According to SevenNet-l3i5 (machine-learned potential), the tetragonal Cs1 F5 Pb2(1 0 0) surface (space group I4/mmm) (t$_{film}$ = 11.8 Å) (remark: doubtful: the cell's symmetry or starting geometry may have kept it from a lower structure) has a γ$_{surf}$ of 0.22 J/m^2.
According to DFT-PBEsol, a neutral O interstitial in Ba2CaAu3Sn4 (space group P-4m2) (30-atom cell, from the pure elements) has an E$_{form}$ of -3.14 eV.
At the DFT-r2SCAN level, the orthorhombic Ba1 Ga2 Ge2(0 1 0) surface (space group Cmcm) (t$_{film}$ = 10.7 Å) shows a γ$_{surf}$ of 0.73 J/m^2.
According to vdW-DF2, the trigonal I1 O6 Pt1 Rb1(11$\bar{2}$0) surface (space group P312) (t$_{film}$ = 7.8 Å) has an E$_{vac}$ − E$_{VBM}$ of 6.07 eV.